Calculated properties

| Formula | Symmetry | Case | Method | Highest local vibrational mode (LVM) frequency with only this atom allowed to move [cm^-1] | ν̃_E (intermediate-stiffness axis, all other atoms fixed) [cm^-1] | Lowest vibrational wavenumber from the single-atom partial Hessian (all other atoms frozen) [cm^-1] |
|---|---|---|---|---|---|---|
| 4H-SiC | P63mc | C on Si's site next to interstitial H, 4H polytype, charge +1, Cs symmetry, atom: the defect's H, with 1 C as neighbours | r2SCAN meta-GGA | 2909 | 761 | 753 |